Compound, Space group, Functional, avg. 1NN shell distance (Zr site) [angstrom]
ordered Hf0.25Zr0.75O2, #8, PBEsol, 2.067
ZrSi4CGe4, #8, PBEsol, 2.158